Rh5BeGa4 in P4/mmm was studied in r2SCAN, where its density of states at the Fermi level equals 0.20 per eV per atom.
CaCdPb in P-62m was studied in r2SCAN, where its density of states at the Fermi level equals 0.18 per eV per atom.
Within r2SCAN, Sr4Ag2Ga in R-3m is found to have a density of states at the Fermi level of 0.62 per eV per atom.
Ba3Sn8Bi in P3m1 was studied in r2SCAN, where its density of states at the Fermi level equals 0.70 per eV per atom.